crystal & symmetry & case & functional & remark & result \\
\hline
HZO & Pc & C_O-Sr_Hf pair, polar orthorhombic polymorph, (001) planes occupied alternately by hafnium and zirconium, defect of net charge 0 at the oxygen position 2.04 to 2.16 Å from 2 Zr and 2.13 Å from 1 Hf & DFT-r2SCAN & such values missed their lab check, which had only other elements & defect-induced change in the 3d binding energy of one zirconium atom 2.4 Å from the center of the defect (initial-state model, relative to the perfect crystal) -0.95 eV; defect-induced change in the 3d binding energy of one zirconium atom 2.5 Å from the center of the defect (initial-state model, relative to the perfect crystal) -0.45 eV \\
baddeleyite (zirconia) & - & Hf_Zr-Ti_Zr pair, defect charge of 0 & DFT-r2SCAN & such values missed their lab check, which had only other elements & defect-induced change in the 3d binding energy of one zirconium atom 4.2 Å from the center of the defect (initial-state model, relative to the perfect crystal) 0.11 eV; defect-induced change in the 3d binding energy of one zirconium atom 4.5 Å from the center of the defect (initial-state model, relative to the perfect crystal) -0.03 eV; defect-induced change in the 3d binding energy of one zirconium atom 4.6 Å from the center of the defect (initial-state model, relative to the perfect crystal) 0.02 eV \\